Calculated properties

Calculations on CsMg$_4$SbAs$_2$ (space group P4/mmm) (+2% biaxial strain in the (100) plane) with LDA yield a mean electron effective mass of 0.18 electron masses.
With MS2, we obtain for Kr (space group P6$_3$/mmc) a mean electron effective mass of 0.54 electron masses. In experiments on Kr (solid, Fm-3m), the electron mass is 0.5 m_e (from Wannier series of methyl iodide impurity, impurity absorption spectra).
Calculations on Ge$_2$H$_4$O$_2$SSe (space group Pc) (at 2 GPa) with r2SCAN+D3(BJ) yield a mean electron effective mass of 0.83 electron masses.
With LAK, we obtain for SrCaMgH$_6$ (space group P3m1) a mean electron effective mass of 0.49 electron masses.